{"formula": "RbK2Cu3Sb2", "sg": "R-3m", "xc": "r2SCAN+rVV10", "electron eff. mass (ab plane) [m_0]": 0.30, "effective mass of electrons along the crystallographic c axis [m_0]": 0.89}
{"formula": "Cr2OSe", "sg": "P21/m", "xc": "r²SCAN", "effective electron mass at 21° to the a direction [m_0]": 0.69, "electron effective mass along a direction 4° from [101] [m_0]": 1.8, "electron mass parallel to the b-axis [m_0]": 3.3}
{"formula": "CsVMoF6", "sg": "Imma", "xc": "r2SCAN+U", "electron mass parallel to the b-axis [m_0]": 0.61, "electron effective mass along the a axis [m_0]": 8.0, "effective mass of electrons along the crystallographic c axis [m_0]": 18}
{"formula": "TlZnScF6", "sg": "Imma", "xc": "r²SCAN", "electron mass parallel to the b-axis [m_0]": 0.80, "electron effective mass along the a axis [m_0]": 2.7, "effective mass of electrons along the crystallographic c axis [m_0]": 6.9}
{"formula": "triclinic Ga1 Se2 Te1", "sg": "P1, no. 1", "xc": "r2SCAN+rVV10", "electron effective mass along a direction 3° from [1−10] [m_0]": 0.23, "electron effective mass along a direction 5° from [111] [m_0]": 1.3, "electron effective mass along a direction 16° from [01−1] [m_0]": 2.3}
{"formula": "monoclinic Cl6 Mg1 Ti1 Tl1", "sg": "Cc, no. 9", "xc": "r2SCAN+U+rVV10", "electron mass parallel to the b-axis [m_0]": 7.7, "effective electron mass at 2° to the a direction [m_0]": 13, "me* at 2° from the ab-plane normal [m_0]": 16}
{"formula": "monoclinic Bi2 Dy1 Li3 S6", "sg": "C2/m, no. 12", "xc": "r²SCAN", "effective electron mass at 2° to the a direction [m_0]": 0.34, "electron mass parallel to the b-axis [m_0]": 0.38, "me* at 2° from the ab-plane normal [m_0]": 4.6}
{"formula": "orthorhombic Cs2 Pt3 S4", "sg": "Fmmm, no. 69", "xc": "r2SCAN+rVV10", "electron effective mass along the a axis [m_0]": 0.67, "electron mass parallel to the b-axis [m_0]": 2.1, "effective mass of electrons along the crystallographic c axis [m_0]": 2.4}
{"formula": "K2CrF6", "sg": "P63mc", "xc": "r2SCAN+U", "electron eff. mass (ab plane) [m_0]": 21}
{"formula": "monoclinic N3 Sr2 V1", "sg": "C2/c, no. 15", "xc": "r²SCAN", "electron effective mass along the a axis [m_0]": 0.40, "effective mass of electrons along the crystallographic c axis [m_0]": 1.7, "electron mass parallel to the b-axis [m_0]": 3.8}
{"formula": "orthorhombic ordered CdI₁.₅Br₀.₅", "sg": "Pmm2, no. 25", "xc": "r2SCAN+rVV10", "electron mass parallel to the b-axis [m_0]": 0.27, "electron effective mass along the a axis [m_0]": 0.28, "effective mass of electrons along the crystallographic c axis [m_0]": 0.30}
{"formula": "monoclinic Cu2 Na2 S4 U1", "sg": "C2/m, no. 12", "xc": "r²SCAN", "electron mass parallel to the b-axis [m_0]": 4.3, "effective electron mass at 4° to the a direction [m_0]": 20}